formula	symmetry	theory	result
Ba2NbMoO6	Fm-3m	r²SCAN+U	energy gain of noncollinear order at fixed geometry 0.0 meV per magnetic atom; energy gain of noncollinear order over the lowest collinear state 0.0 meV per magnetic atom; energy gain of noncoplanar order over the lowest coplanar or collinear state 0.0 meV per magnetic atom
KLaTaMoO6	F-43m	DFT-r2SCAN	energy gain of noncollinear order at fixed geometry 0.0 meV per magnetic atom; energy gain of noncoplanar order over the lowest coplanar or collinear state 0.0 meV per magnetic atom